rev-vdW-DF2 run on tetragonal ordered WGe0.5Si1.5 (110) surface (space group P4mm), d_slab = 9.2 Å (remark: doubtful: it includes the strain energy of another functional's geometry) finished: surface energy per unit area = 2.4 J m-2
PET-OMat-S (machine-learned potential) run on α-Ti (0001) surface, d_slab = 9.2 Å finished: surface energy per unit area = 1.7 J m-2 [measured: Ti (P63/mmc): mean surface energy 1.7 J/m²]
revTPSS run on thortveitite-type Mg2As2O7 (space group C2/m), (110) surface, 10.2 Å film (remark: doubtful: the cells may differ in a second way, such as a distortion that only some of them made, so their differences needn't come from the stated change) finished: E_vac − E_VBM = 7.7 eV
r2SCAN meta-GGA run on orthorhombic TiMo3N2 (010) surface (space group Imm2), d_slab = 6.3 Å (remark: doubtful: it includes the strain energy of another functional's geometry) finished: surface energy per unit area = 2.0 J m-2
DFT (PBE) run on Nb2VMoO6 (space group R3) (remark: doubtful: it includes the strain energy of another functional's geometry) finished: heat of formation = -2.1 eV atom⁻¹
DFT (PBE) run on tetragonal Ba2FeNbO6 (space group P4/mmm), substitutional fluorine impurity at the oxygen site (FO) (next to 1 Nb), doped with 8.33% fluorine finished: D(E) averaged from about 0.4 eV below to about 0.4 eV above E_F = 0.225 states/eV per atom, spin polarisation in the vicinity of the Fermi level = -56.68 %, net spin magnetization integrated over the cell = 7.989 Bohr magnetons, largest atomic spin magnetic moment = 3.484 Bohr magnetons
HSE06 hybrid DFT run on monoclinic ordered Si0.5Ge0.5O2 (space group P21) finished: calculated band gap = 6.0 eV
DFT-LDA run on rock salt CsF (110) surface (space group Fm-3m), d_slab = 10.5 Å finished: calculated band gap = 4.4 eV [measured: bulk CsF (rocksalt, Fm-3m): band gap 9.9 eV]